formula	space group	method	remark	mixing energy relative to Cs₂AgAuCl₆ and Cs₂AgAuBr₆ in the I4/mmm structure [meV atom⁻¹]
Cs2AgAuBr3Cl3	Fmm2	rSCAN	doubtful: it includes the strain energy of another functional's geometry	3.9